Computed values

| formula | system | functional | remark | Hf 4f7/2 chemical shift referenced to the substrate's own Hf 4f7/2 line [eV] | initial-state component of the Hf 4f7/2 binding energy shift with respect to the substrate line [eV] | screening component of the substrate-referenced hafnium 4f7/2 binding-energy shift [eV] |
|---|---|---|---|---|---|---|
| amorphous HfO2 with 6.7 F per nm² | surface Hf atom (bonded to 5 O and F, and to C of the adsorbate; 3.3 Å below the adsorbate-free surface's top heavy atom) beside intact adsorbed GaMe3, coverage 0.84 per nm² | r2SCAN ΔSCF on r2SCAN+rVV10 geometries | its lab check passed, but had no case like this; one small patch, and a learned potential made the glass; the surface is metastable, as it has a lower form; less sure for a transition metal in a compound | 0.78 | 0.80 | -0.02 |